Computed values

Ba₃YB₉O₁₈ in P6₃/m; r2SCAN; minimum B–O interatomic distance 1.32 Å; minimum Y–O interatomic distance 2.27 Å; minimum Ba–O interatomic distance 2.72 Å
Nb₄NiSi in P4/mcc; r2SCAN; plasma frequency along the a axis 2.3 eV; c-axis plasma frequency 3.5 eV